amorphous In-Ga-Zn-O (In:Ga:Zn = 2:1:2), Zn atom (bonded to 5 O; 3.67 Å from the defect) at an O vacancy (charge +2; the missing O was bonded to 2 In, 1 Ga and 1 Zn; nearest metals Zn at 2.0 Å, Ga at 2.5 Å, In at 2.6 Å, In at 2.7 Å and Ga at 2.8 Å); r2SCAN (remark: such values missed their lab check; a learned potential made the glass); ⁶⁷Zn quadrupole coupling constant (C_Q): 21.8 MHz; EFG asymmetry parameter η: 0.48
bare InAs(110), etch step Br2(g) → Br (on 1 As) + Br (on 1 In) (Br2 breaking its Br-Br bond), 1.57 nm² cell; r2SCAN+rVV10 (remark: not checked against measurements; a barrierless path may exist; the saddle may be that of another motion); energy barrier from the adsorbed reactants to the transition state: 0.06 eV; transition-state energy relative to the separated reactants: -0.82 eV; Ea,rev: 1.65 eV
interstitial H near the interface of SiO2 on relaxed Si0.5Ge0.5(001), 1.0 Å into the amorphous SiO2 from interface 2, bonded to 1 Ge + 1 Si at charge +1, bonded to 1 Si at charge -1; HSE06 (remark: one site in one model; a metastable level; this method missed its lab check; includes rebonding); defect transition level above the valence band of Si₀.₅Ge₀.₅ for charge +1 → 0, without lattice relaxation after the transition: 0.91 eV; reorganisation energy released in charge state 0 after vertical charge transition from +1: 0.32 eV; defect transition level above the valence band of Si₀.₅Ge₀.₅ for charge 0 → +1, without lattice relaxation after the transition: 0.08 eV; reorganisation energy released in charge state +1 after vertical charge transition from 0: 0.51 eV; ΔQ between the relaxed geometries of charge states +1 and 0: 4.5 amu^½ Å
gas-phase dissociative electron attachment e⁻ + CrO2(OH)(OiPr) → CrO2(OiPr) + OH⁻; B2GP-PLYP-D3(BJ)//ωB97X-D3(BJ) (remark: not checked against measurements; the double hybrid and the other functionals disagree; spin-contaminated); thermochemical threshold Eth(0 K): 4.41 eV